Simulation summary

Crystal	Space group	Case	Method	Remark	Result	measured
ordered Sn0.25Ge0.75Te	Cm	biaxially strained by -1.2% in the (001) plane	GGA-PBEsol	-	a 7.353 Å; b-axis lattice constant 4.169 Å; c-axis length 14.40 Å; ρ_calc 6.478 g/cm3; mean distance to the closest neighbouring atom 2.871 Å; min. Ge–1NN distance 2.833 Å	-
Ta2TiVC4	C2/m	+1.2% uniaxial strain along [010]	PET-OMAD-S (machine-learned potential)	-	ΔE vs. the undeformed cell 1.562 meV/atom; axial stress under uniaxial loading (tensile positive) 4.314 GPa	-
hcp Li	P63/mmc	+1.8% shear strain between [11-20] and [1-100]	PET-OMat-S (machine-learned potential)	without LO-TO splitting	highest phonon wavenumber at q = 0 (without LO–TO splitting) 319 cm^-1	-
Sn3SeTe2	P-3m1	biaxially strained by -1.2% in the (0001) plane	GGA-PBEsol	-	mean atomic volume 29.1 Å^3/atom	-
AlGa3As2Sb2	P1	P1 order with 42% unlike pairs	PET-OMat-S (machine-learned potential)	-	E_f -0.23 eV/atom	-
ordered CaS0.5Se0.5	P-6m2	-	GGA-PBEsol	without LO-TO splitting	highest phonon wavenumber at q = 0 (without LO–TO splitting) 233 cm^-1	-
Sn2BiKO6	Amm2	-	r2SCAN+rVV10	-	m_h* (harmonic average over directions) 1.614 mₑ	-
wurtzite magnesium telluride	-	-	HSE06@PBE	-	theoretical E_g 3.28 eV	band gap = 3.49 eV (β, wurtzite, direct)
HfSiC2	P63mc	biaxially strained by +1.6% in the (0001) plane	GGA-PBEsol	-	electron band mass 0.32 mₑ	-
ordered Cd0.5Zn0.5O	P3m1	biaxially strained by +1.2% in the (0001) plane	PET-OMAD-S (machine-learned potential)	-	ΔE vs. the undeformed cell 1.938 meV/atom; average in-plane normal stress (+ tensile, − compressive) 1.796 GPa	-
ordered AlP0.5As0.5	R3m	P = 6 GPa	GGA-PBEsol	-	mean atomic volume 20.3 Å^3/atom	-
Al2Zn2Na	I4/mmm	[001]–[110] shear strain: +2.4%	LDA	-	mean density of states in a window of roughly ±0.2 eV centred on E_F 0.370 states/eV per atom; ΔE vs. the undeformed cell 1.135 meV/atom; shearing stress 0.759 GPa	-